Calculated properties

With DFT-PBEsol, we obtain for CuZnP in F-43m a formation energy of -0.09 eV/atom. With DFT-PBEsol, we obtain for HfSiC2 in P3m1 a formation energy of -0.06 eV/atom. Calculations on Zr2CN in P-3m1 with DFT-r2SCAN yield a formation energy of -1.37 eV/atom. With PET-OMAD-S (machine-learned potential), we obtain for rock-salt BaTe in Fm-3m a formation energy of -1.75 eV/atom. When BaTe (Fm-3m) is measured, the formation enthalpy is -269.6 kJ/mol. Calculations on ordered Zr0.5Hf0.5N in P-6m2 with DFT (LDA) yield a formation energy of -2.20 eV/atom. With PET-MAD-S 1.6 (machine-learned potential), we obtain for Ga2ScInN4 in R-3m a formation energy of -0.61 eV/atom. With DFT (LDA), we obtain for KScO2 in R-3m a formation energy of -3.14 eV/atom. Calculations on Rb2SiF6 in Fm-3m with DFT-PBEsol yield a formation energy of -3.20 eV/atom. When it is measured, the formation enthalpy is -2838 kJ/mol (single crystal, 298 K). With DFT-PBEsol, we obtain for HfTaN2 in P-6m2 a formation energy of -1.54 eV/atom. Calculations on defect chalcopyrite CdGa2Te4 in I-4 with PET-OMAD-S (machine-learned potential) yield a formation energy of -0.32 eV/atom. With DFT-PBE, we obtain for TiTaRhAl in P4mm a formation energy of -0.45 eV/atom. Calculations on CaPbF6 in Fm-3m with DFT (LDA) yield a formation energy of -2.87 eV/atom.